Computed values

reaction Ru(acac)2(CO)2(g) + 19/2 O2(g) → Ru(s) + 6 CO2(g) + 6 CO(g) + 7 H2O(g), acac: acetylacetonate | ωB97M-V with measured sublimation enthalpies (remark: this method missed its lab check) | reaction enthalpy at 298 K -36.73 eV
the reaction MoH2Cp2(g) + 10 H2O(g) → Mo(s) + 10 CO(g) + 16 H2(g) | ωB97M-V with measured sublimation enthalpies (remark: this method missed its lab check) | reaction enthalpy at 298 K 10.87 eV
the reaction Mo(PF3)6(g) + 2 SiH2I2(g) → MoSi2(s) + 6 PF3(g) + 4 HI(g) | ωB97M-V with measured sublimation enthalpies and rev-vdW-DF2's formation energy of the solid (remark: this method missed its lab check) | reaction enthalpy at 298 K 3.04 eV
the reaction Ti(C6H6)2(g) + 3 Al(CH3)3(g) + 9/2 H2(g) → Al3Ti(s) + 2 C6H6(g) + 9 CH4(g) | CCSD(T) with measured sublimation enthalpies and rev-vdW-DF2's formation energy of the solid | reaction enthalpy at 298 K -6.66 eV
reaction Rh(C2H4)2Cp(g) + 1/4 CH3OH(g) → Rh(s) + 2 C2H4(g) + 5/2 C2H2(g) + 1/4 CO(g) + 1/2 H2(g) | ωB97M-V with measured sublimation enthalpies (remark: this method missed its lab check) | reaction enthalpy at 298 K 4.74 eV
reaction Ir(EtCp)(chd)(g) + 69/2 N2O(g) → Ir(s) + 13 CO2(g) + 69/2 N2(g) + 17/2 H2O(g), chd: 1,3-cyclohexadiene | ωB97M-V with measured sublimation enthalpies (remark: this method missed its lab check) | reaction enthalpy at 298 K -106.72 eV
reaction Ni(acac)2(g) + 4 SiH2I2(g) → NiSi2(s) + 2 CH3C(O)CHCCH2(g) + 2 SiI2(g) + H2(g) + 2 H2O(g) + 4 HI(g), acac: acetylacetonate | ωB97M-V with measured sublimation enthalpies and rev-vdW-DF2's formation energy of the solid (remark: this method missed its lab check) | reaction enthalpy at 298 K 6.95 eV